Calculated properties

When the gas-phase reaction SnMe3Ph → SnMe3 + Ph is calculated with CCSD(T)//PBE0-D3(BJ) (remark: not checked against measurements), the BDE_298 is 338.2 kJ mol⁻¹. When the gas-phase reaction La(NCO)3 → La(NCO)2 + NCO is calculated with ωB97M-V//PBE0-D3(BJ) (remark: not checked against measurements), the BDE_298 is 511.4 kJ mol⁻¹, the free energy change ΔG for the reaction at 298 K, 1 bar is 464 kJ mol⁻¹, the free energy change ΔG for the reaction at 500 K, 1 bar is 429 kJ mol⁻¹ and the free energy change ΔG for the reaction at 700 K, 1 bar is 395 kJ mol⁻¹. When the gas-phase reaction BH → B + H is calculated with ωB97M(2)//PBE0-D3(BJ) (remark: not checked against measurements), the BDE_298 is 343.2 kJ mol⁻¹. When the gas-phase reaction Y(mmp)3 → Y(mmp)2 + mmp (mmp: 1-methoxy-2-methyl-2-propoxo) is calculated with PBE0-D3(BJ) (remark: not checked against measurements; the functionals disagree widely), the BDE_298 is 517.4 kJ mol⁻¹ and the ΔrS(298 K, 1 bar) is 216 J/(mol K). We ran PBE0-D3(BJ) on the gas-phase reaction HfBr → Hf + Br (remark: not checked against measurements; spin-orbit coupling is treated only roughly) and found that its BDE_298 is 395.1 kJ mol⁻¹ and its ΔrS(298 K, 1 bar) is 93 J/(mol K). We ran ωB97M(2)//PBE0-D3(BJ) on the gas-phase reaction Ir(C5Me5)(cod) → Ir(C5Me5) + cod (cod: 1,5-cyclooctadiene) (remark: not checked against measurements) and found that its BDE_298 is 529.5 kJ mol⁻¹. We ran ωB97M(2)//PBE0-D3(BJ) on the gas-phase reaction Te(OSiMe3)2 → Te(OSiMe3) + OSiMe3 (remark: not checked against measurements) and found that its BDE_298 is 302.1 kJ mol⁻¹. We ran CCSD(T)//PBE0-D3(BJ) on the gas-phase reaction InCl2(Me-amd) → InCl2 + Me-amd (Me-amd: N,N'-dimethylacetamidinato) (remark: not checked against measurements; the program warned about an electronic state) and found that its BDE_298 is 364.9 kJ mol⁻¹. When the gas-phase reaction ZnH(hmds) → ZnH + hmds (hmds: bis(trimethylsilyl)amido) is calculated with r2SCAN-D4//PBE0-D3(BJ) (remark: not checked against measurements), the BDE_298 is 374.6 kJ mol⁻¹. When the gas-phase reaction WO2I2 → WO2I + I is calculated with CCSD(T)//PBE0-D3(BJ), the BDE_298 is 310.8 kJ mol⁻¹. We ran r2SCAN-D4//PBE0-D3(BJ) on the gas-phase reaction W(O)H4 → W(O)H3 + H (remark: not checked against measurements) and found that its BDE_298 is 269.0 kJ mol⁻¹. We ran r2SCAN-D4//PBE0-D3(BJ) on the gas-phase reaction BCl2(NH2) → BCl2 + NH2 (remark: not checked against measurements) and found that its BDE_298 is 534.8 kJ mol⁻¹.